According to r2SCAN+rVV10, NbS3-I has a total magnetic moment per atom of 0.00 μ_B/atom. At the r2SCAN+rVV10 level, Ba2 K1 Te3 [C2/m, no. 12] shows a total magnetic moment per atom of 0.00 μ_B/atom. According to r²SCAN, Mn2 Na1 P2 Rb1 [P4mm, no. 99] has a total magnetic moment per atom of 0.00 μ_B/atom. At the GGA-PBE level, Nb3 Ni1 S6 [P6_322, no. 182] shows a total magnetic moment per atom of 0.00 μ_B/atom. According to r2SCAN+rVV10, Cd3 K8 Li8 S11 [R3m, no. 160] has a total magnetic moment per atom of 0.00 μ_B/atom. According to r²SCAN, F2 Li1 O2 Ru1 [P-42_1m, no. 113] has a total magnetic moment per atom of 0.00 μ_B/atom. At the r2SCAN+rVV10 level, As2 Mg1 Mn2 [P4_2/nmc, no. 137] shows a total magnetic moment per atom of 0.00 μ_B/atom. At the GGA-PBE level, ST12 Ge shows a total magnetic moment per atom of 0.00 μ_B/atom. At the HSE level, F8 Hf1 Hg2 [Cc, no. 9] shows a total magnetic moment per atom of 0.00 μ_B/atom. According to HSE, Cu2 P1 Rb1 [R-3m, no. 166] has a total magnetic moment per atom of 0.00 μ_B/atom. At the r²SCAN level, Ga6 Mn6 Sc1 [Amm2, no. 38] shows a total magnetic moment per atom of 0.00 μ_B/atom. At the GGA-PBE level, KTbTe4 [P4/nbm] (remark: 4f moments left out) shows a total magnetic moment per atom of 0.00 μ_B/atom. At the r²SCAN level, H1 N1 O4 Th3 [P3m1, no. 156] shows a total magnetic moment per atom of 0.00 μ_B/atom. According to r2SCAN+D4, ZnSe·2H2O [Pmn21] has a total magnetic moment per atom of 0.00 μ_B/atom. According to r²SCAN, Cs2 Cu1 K1 O2 [P4_2/mnm, no. 136] has a total magnetic moment per atom of 0.00 μ_B/atom. According to GGA-PBE, Cu1 S2 Sm1 [P2_1/c, no. 14] (remark: 4f moments left out) has a total magnetic moment per atom of 0.00 μ_B/atom. According to r²SCAN, Cu2 K2 S4 Th1 [C2/m, no. 12] has a total magnetic moment per atom of 0.00 μ_B/atom. At the GGA-PBE level, P2O5 [Fdd2] shows a total magnetic moment per atom of 0.00 μ_B/atom. According to r²SCAN, Bi1 Br1 O4 Sc4 [Imma, no. 74] has a total magnetic moment per atom of 0.00 μ_B/atom. At the r2SCAN+rVV10 level, AgSbSeS [P-1] shows a total magnetic moment per atom of 0.00 μ_B/atom. At the r²SCAN level, Li8Zr2N5 [Imm2] shows a total magnetic moment per atom of 0.00 μ_B/atom. At the r²SCAN level, As1 K1 Zn1 [P-6m2, no. 187] shows a total magnetic moment per atom of 0.00 μ_B/atom. According to r²SCAN, Br1 H2 Mg1 P1 [I2_12_12_1, no. 24] has a total magnetic moment per atom of 0.00 μ_B/atom. At the r²SCAN level, F12 Mn3 Mo2 [R-3, no. 148] shows a total magnetic moment per atom of 0.53 μ_B/atom.